DFT results

NbTaMo2 [Fm-3m] | r²SCAN | softest optical mode frequency at q = 0 (negative if unstable) 187.2 1/cm | electron-phonon interaction constant lambda 0.273 | mean free path of electrons at 300 K 15.69 nm